NO2F(101) surface in Cmc2_1, no. 36 | r2SCAN+rVV10 | γ_surf: 0.18 J/m2
TiV6O17(100) surface in C2/m, no. 12 | r2SCAN+D4 | γ_surf: 0.31 J/m2
Sr21La6O26(10-11) surface in R3m, no. 160 | r2SCAN | γ_surf: 0.80 J/m2
CsAlS2(130) surface in C2/c, no. 15 | r2SCAN | γ_surf: 0.20 J/m2
GaGeSe in P-3m1, (10-11) surface | r2SCAN+D4 | γ_surf: 0.86 J/m2
Y4Co3Ga16 in P4/mmm, (102) surface, no spin | r2SCAN | γ_surf: 1.34 J/m2
NbNiIr in Pnma, (012) surface, no spin | r2SCAN | γ_surf: 2.46 J/m2
BaCu2(10-12) surface in P6/mmm, no. 191 | r2SCAN+rVV10 | γ_surf: 0.89 J/m2